crystal; symmetry; method; remark; result
KPt2Se3; #166; r2SCAN meta-GGA; -; volume 25.8 Å³/atom
Ba3NbAs3Se; #62; r²SCAN+rVV10 with independent particles and HSE06's gap, where absorption reaches 1 per μm; by direct transitions alone, 0.26 eV above the indirect gap; photon energy at which absorption reaches 1 per μm 1.73 eV
Cu2ZnGeSe4; I-4; r²SCAN+rVV10; -; "density-of-states mass of the electrons 0.07 mₑ; electron mass in the lightest direction 0.08 mₑ; electron mass in the heaviest direction 0.09 mₑ; electrons' distance to the next band at their edge 1.53 eV; density-of-states mass of the holes 0.79 mₑ; hole mass in the lightest direction 0.50 mₑ"
Ra3Pd2PtHg3; #189; DFT (PBEsol); -; "logarithmic mean energy of the phonons that couple 6.3 meV; product of λ and the phonons' mean square energy 17 meV²"
lithium fluorosilicate (Li2SiF6); #150; HSE06 hybrid DFT; -; calculated least direct gap 11.03 eV
potassium uranate (K2UO4); #139; r²SCAN+rVV10; without LO-TO splitting; top optical phonon 692 cm-1
TlPt3O4; #225; r2SCAN meta-GGA; -; calculated band gap 1.70 eV
Ba2Sn; #62; r²SCAN+rVV10; -; energy of formation -0.79 eV/atom